Calculations on a (100) slab of Mg₄NiO₅ [C2/m] (thickness t = 12.8 Å) with HISS yield an EA of 3.47 eV.
Calculations on Ti₁₀Ga₆C [P3̄1m] with AM05 yield a formation enthalpy of -0.57 eV atom⁻¹.